Computed values

Within r2SCAN+rVV10//rev-vdW-DF2, solid Rh(C15H27Si)(C6H10) (C15H27Si has SMILES Cc1c(C)c([Si](C)(C)C(C)(C)C)[c-](C)c1C, C6H10 has SMILES C=C(C)C(=C)C) (molecular crystal, space group P-1, Z = 2 in the primitive cell) (remark: the same calculation in rev-vdW-DF2 missed its lab check on differences between like compounds) is found to have an electronic sublimation energy (no vibrational corrections) of 131.5 kJ/mol and a subl. enthalpy (298 K, ΔE_static − 2RT approximation) of 126.6 kJ/mol.
The reaction H2S → SH* + H* (dissociative adsorption) on adsorbate-free amorphous InGaZnO4 (simulation box cross-sectional area: 1.16 nm2) was studied in r2SCAN+rVV10 (remark: not checked against measurements; one patch of a glass that a learned potential made), where its adsorption energy E_ads of the reactant (negative = exothermic) equals -1.12 eV, its ΔE from reactants at infinite separation to product equals -2.08 eV and its reaction energy (from the separated reactants to the product, at the best site found) equals -2.31 eV.
An N atom (in C6H16HfN2; bonded to 2 C and Hf; one of 2 alike) of the adsorbed product of the step N-H* + N-Hf(NEtMe)3* → (N)2Hf(NEtMe)2* + HNEtMe (earlier: Hf(NEtMe)4 binds at N-H and loses NEtMe as HNEtMe) on β-Si3N4(0001) slab terminated by 6.0 NH2 and 6.0 NH per square nanometer of surface (adsorbed at a surface density of 0.67 × 10¹⁴ per cm²) was studied in PBEsol ΔSCF on r2SCAN+rVV10 geometries (remark: its lab check passed, but had no case like this; the product may have lower forms), where its N 1s BE (vs. E_vac of the adsorbate-free surface, one-point calibration to experiment) equals 401.65 eV and its N 1s binding energy shift relative to the substrate peak equals 1.10 eV.
Within ωB97X-D3(BJ), gaseous WOCl3 (name: trichlorooxotungsten) is found to have a least positive Hirshfeld spin population of any chlorine atom of 0.04 and a most positive spin population of an individual chlorine atom from Hirshfeld analysis of 0.11.
Within DFT-LDA, HfO2 (monoclinic, P21/c) (relaxed lattice, no epitaxial constraint) (remark: not checked against measurements) is found to have a direction-averaged optical permittivity of 4.98.
CH3NH2 on Si-terminated TaSi2(10-12) was studied in rev-vdW-DF2, where its shortest adsorbate-to-substrate N–Ta bond distance equals 2.38 Å, its intra-adsorbate C–H bond length equals 1.10 Å, its intra-adsorbate C–N bond length equals 1.48 Å and its longest N–H bond in the adsorbed species equals 1.03 Å.
Within ωB97M-V//ωB97X-D3(BJ), the gas-phase dissociation TiCl3(SMe)⁺ → TiCl2(SMe)⁺ (rearranged) + Cl (remark: not checked against measurements) is found to have a dissociation energy at 0 K of 2.91 eV.
The reaction In* + 3 F* + 2 Zn(C2H5)2(g) → In vacancy + InF(C2H5)2(g) + 2 ZnF(C2H5)(g) at a top In atom (originally bonded to 6 F) on InF3 (01-12) surface (periodic surface cell, 1.17 nm² in area) was studied in HSE06-D3(BJ)//r2SCAN+rVV10 (remark: r2SCAN+rVV10 missed its lab check on which materials etch), where its overall reaction energy per removed atom equals 3.65 eV.
RuCpEt(CO)2 adsorbed on bare Ru(0001) (coverage 0.99 × 10¹⁴ cm⁻², molecular state) was studied in r2SCAN+rVV10 (remark: this method missed its lab check; at best metastable, as a reacted form is lower in r2SCAN+rVV10), where its binding energy to the surface (negative if bound) equals -3.24 eV.
Pt_6 on clean W-terminated WC(0001) (prior to any reaction with the substrate) was studied in GGA-PBEsol (remark: the same calculation in r2SCAN+rVV10 missed its lab check; a larger cell may hold a lower, longer shape), where its energy of the heaped or upright form less the flat-lying form equals 1.82 eV.
Within BEEF-vdW on rev-vdW-DF2 geometries, an ordered monolayer of the phosphonic acid C12H11O3P (R-PO(OH)2 → RPO3H* + ½ H2, R = biphenyl-4-yl) on clean Cu(111) (remark: this kind of calculation missed its lab check) is found to have a most favourable monolayer density in terms of energy per molecule (of 3.64, 4.55 and 5.21) of 3.64 molecules/nm².
near-interfacial O_i defect in an a-Al2O3/a-InGa3Zn2O8 stack (1.2 Å into the amorphous Al2O3 from interface 2, bonded to 1 Ga + 1 O + 1 Zn at charge +2, bonded to 2 Al + 1 Zn at charge -2) was studied in r²SCAN (remark: one site in one model; the glass itself may hold the carrier; includes a wider rearrangement of the stack; not converged with the cell's size; the same calculation in HSE06 missed its lab check), where its (0/-2) charge transition level above the VBM of amorphous InGa3Zn2O8 equals 1.24 eV.
Within ωB97M-V//PBE0-D3(BJ), the gas-phase reaction SiH2Cl2 + HF → SiHFCl2 + H2 is found to have an enthalpy of reaction at 298 K of -131.0 kJ/mol, a reaction free energy at 298 K and 1 bar of -125 kJ/mol, a reaction free energy at 500 K and 1 bar of -122 kJ/mol and a reaction free energy at 700 K and 1 bar of -120 kJ/mol.
Within r²SCAN, CaAuSn (Imm2) (r2SCAN structure, axes a < b < c) is found to have a G/A (ballistic) across (111) of 0.282 ×10¹⁵ S/m².
Within rev-vdW-DF2, Na_W defect in a free-standing 2H-WSe2 monolayer (remark: a lower bound, as the guest's own compounds aren't counted; not checked against measurements) is found to have an energy of formation when neutral, tungsten-rich, taking sodium from its bcc crystal of 3.87 eV and an energy of formation when neutral, selenium-rich, taking sodium from its bcc crystal of 2.39 eV.
Within r2SCAN with HSE06 band edges, a chromium interstitial defect in cuprite (Cu2O) (remark: a lower state may be missing; the guest may have taken a host atom's site) is found to have a zero-phonon line for hole capture in charge state 0 of 1.20 eV, a lattice relaxation energy for hole capture by the 0 charge state of 0.13 eV, a ⟨ħω⟩ (h⁺ capture, initial q = 0) of 29 meV, a crossing-point barrier for nonradiative multiphonon hole capture by the center in charge state 0 of 2.32 eV and a luminescence band width at room temperature for capture of a hole by the defect with charge 0 of 0.20 eV.
An O atom (bonded to 1 In, 1 Ga and 1 Zn; 2.80 Å from the defect) at an O vacancy holding two H (charge +2; as one H on metal and a hydroxyl; the missing O was bonded to 2 In, 1 Ga and 1 Zn; nearest metals Ga at 1.7 Å, In at 2.2 Å, Zn at 2.6 Å, In at 2.7 Å and Ga at 3.7 Å) in amorphous multicomponent oxide with In, Ga and Zn cations in a mole ratio of 1:3:2 was studied in HSE06 on r2SCAN geometries (remark: such values missed their lab check; a learned potential made the glass), where its ¹⁷O quadrupole coupling constant (C_Q) equals 5.67 MHz.
the hydrolysis of the Si-Si bond in SiH2(OH)-Si(SiH3)3 (a cluster model of silicon) in aqueous solution (direct pathway with no adduct intermediate, in pure water, 3 extra water molecules treated explicitly) was studied in LC-ωPBE-D3(BJ)/SMD//B3LYP-D4 (remark: this method missed its lab check), where its Gibbs energy of activation at 25 °C taken as the largest increase from the reactants or any preceding minimum equals 86.5 kJ/mol and its log10 of the pseudo-first-order Eyring rate constant per bond in s⁻¹ at 25 °C in pure water equals -2.4.
the gas-phase reaction SiMe2(OMe)2 + NH3 → SiMe(NH2)(OMe)2 + CH4 was studied in r2SCAN-D4//PBE0-D3(BJ) (remark: not checked against measurements; the barrier from the reactants' complex may be much higher), where its one-step barrier height in enthalpy at 298 K with respect to the free reactants equals 188.0 kJ/mol.
the reaction WF2Cl3(g) + e⁻ → WFCl3⁻(g) + F(g) was studied in CCSD(T)//ωB97X-D3(BJ) (remark: not checked against measurements), where its thermodynamic energy threshold E_thr at 0 K equals 2.23 eV.
Within scalar-relativistic r2SCAN, a single gas-phase pair of neutral Ar and Nb atoms (in the lowest electronic state located) is found to have a HOMO eigenvalue at an interatomic distance of 0.6 Å of -4.57 eV, a HOMO eigenvalue at an interatomic distance of 0.7 Å of -3.72 eV, a HOMO eigenvalue at an interatomic distance of 0.8 Å of -4.28 eV, a HOMO eigenvalue at an interatomic distance of 0.9 Å of -4.56 eV, a HOMO eigenvalue at an interatomic distance of 1 Å of -3.79 eV and a HOMO eigenvalue at an interatomic distance of 1.1 Å of -4.46 eV.
Within PBE0-D3(BJ), the gas-phase reaction PH2(vinyl) → PH + C2H4 (remark: not checked against measurements; the saddle lies below the separated products; the products need a change of spin) is found to have a one-step activation enthalpy at 298 K of 194.8 kJ/mol and a Δ‡S (one step, 298 K, 1 bar) of 1 J/(mol K).
PdHf2 (I4/mmm) (relaxed using the r2SCAN functional) was studied in HSE, where its average carrier speed at the Fermi level equals 6.47 ×10⁵ m/s.
CdHf (P4/nmm) (relaxed using the r2SCAN functional) was studied in r2SCAN + spin-orbit coupling + Boltzmann transport with a constant mean free path (remark: the same calculation in r2SCAN missed its lab check), where its Hall carrier concentration n_H at 295 K (from the magnitude of the mean R_H) equals 1.88 ×10²² cm⁻³ and its μ_H(295 K) per nm of mean free path equals 2.12 cm²/Vs.
Within rev-vdW-DF2//r2SCAN+rVV10, the reaction Mo(CO)6 → Mo(CO)5* + CO at a full inhibitor layer of butanoic acid (bound by nPrCOOH + OH* → C4H7O2* + H2O; 3.4 per nm²), less one molecule per cell, on amorphous SiO2 surface with an OH density of 4.1 nm⁻² (1.45 nm² of surface per supercell) (remark: not checked against measurements; one patch of a glass that a learned potential made; the slab has a lower form) is found to have a TS energy relative to separated reactants of 0.68 eV, an activation barrier from the adsorbed state of 1.31 eV, a change in transition-state energy due to the inhibitor (inhibited − uninhibited, most favorable site on each) of 0.16 eV, an E(adsorbed products) − E(separated reactants) of 0.12 eV and an energy of the separated products relative to the separated reactants of 0.24 eV.
A free-standing 0.57 nm diameter [111] nanowire of RuAl (Pm-3m) (10 atoms per repeat, as Al5Ru5, 300 K, current along the wire) was studied in PBEsol on rescaled r2SCAN geometries (remark: not checked against measurements), where its Sharvin conductance at a Fermi-level offset of -0.2 eV equals 2.21 G₀, its Sharvin conductance at a Fermi-level offset of -0.1 eV equals 2.29 G₀, its Sharvin conductance at a Fermi-level offset of +0.1 eV equals 1.80 G₀ and its Sharvin conductance at a Fermi-level offset of +0.2 eV equals 3.17 G₀.
Within r2SCAN on r2SCAN+rVV10 geometries, an unsupported 6-cation-layer (001) slab cleaved from ferroelectric o-Hf0.5Zr0.5O2 (Pca21) (polar axis c, Hf and Zr in alternate planes, 1×2 cell, with 2 × (OH⁻ added on the positive face and H⁺ added on the negative face), doped with 2 N for O and 1 O vacancy per 53 Å² cell, dopants in the outermost cation layer at the polarization's positive face) (remark: not checked against measurements; includes a lasting rearrangement of the host; sensitive to the arrangement of H) is found to have a doping-induced change in the vacuum level difference (positive polar surface minus negative polar surface) of 0.36 eV.
the gas-phase dissociative electron attachment e⁻ + SnCl3(NMe2) → SnCl2(NMe2) + Cl⁻ was studied in PBE0-D3(BJ)//ωB97X-D3(BJ) (remark: not checked against measurements), where its thermodynamic energy threshold E_thr at 0 K equals -0.34 eV.
The Frank partial bounding an intrinsic stacking fault in C (Fd-3m) (Burgers vector b = 1/3⟨111⟩, dislocation line ∥ ⟨110⟩, stacking fault plane (111), most stable core found, periodic dipole array, core–core distance 11 Å) was studied in r²SCAN (remark: not checked against measurements; a split core, whose energy depends on the cell), where its E_core (r_c = b) equals 2.544 eV/Å and its E_core + E_el + E_SF per unit length of dislocation equals 3.471 eV/Å.
the gas-phase electron-impact dissociative ionization SnFBr2 + e⁻ → F⁺ + SnBr2 + 2e⁻ was studied in ωB97M-V//ωB97X-D3(BJ) (remark: not checked against measurements), where its thermodynamic energy threshold E_thr at 0 K equals 20.43 eV.
Within HSE, Cu on Mg's site in MgO (Fm-3m) (with the pure elements as reservoirs) (remark: not checked against measurements) is found to have a formation energy (E_F = E_g/2) of 4.56 eV, a thermodynamically stable charge state at E_F = E_VBM + E_g/2 of 0.00 e, an E_f(q = +1, E_F = E_VBM) of 3.20 eV, an E_f(q = 0, E_F = E_VBM) of 4.56 eV and an E_f(q = -1, E_F = E_VBM) of 8.39 eV.
Br atom loss from gaseous InH2Br to form InH2 was studied in B2GP-PLYP-D3(BJ)//ωB97X-D3(BJ) (remark: not checked against measurements), where its BDE at 0 K equals 3.68 eV.